Q: What does HSE06 hybrid DFT give for P2SeO7 [Pa-3]?
A: The computed band-gap energy is 4.92 eV.

Task: estimate the r2SCAN meta-GGA result for Ba$_{2}$SrPd$_{9}$ [No. 166].
Answer: computed band-gap energy 0.00 eV